{"compound": "am-InGaZnO₄", "system": "O atom (bonded to 3 In and 1 Zn; 3.12 Å from the defect) at interstitial H (charge +1; as a hydroxyl; nearest metals Ga at 2.4 Å, Ga at 2.5 Å, In at 2.5 Å, In at 2.6 Å and Zn at 3.3 Å)", "method": "DFT-r2SCAN", "remark": "not checked against measurements; a learned potential made the glass; without the cell's charged background, about 0.2 eV higher per unit of positive charge; with the core hole its sign may differ", "initial-state O 1s core-level shift (CLS) from the mean O binding energy in the defect-free film [eV]": 0.03, "O 1s binding energy shift in the initial-state approximation, relative to the same atom without the defect [eV]": 0.10}